First-principles data

GaNiTb(101) surface [Pnma, No. 62], Tb termination above TbNi / r²SCAN / tensile surface stress averaged over directions 0.8 N/m
Sr3YMg4 [P4/mmm], (100) surface, ending in half a plane of Mg over Sr3Y / r²SCAN / tensile surface stress averaged over directions 0.6 N/m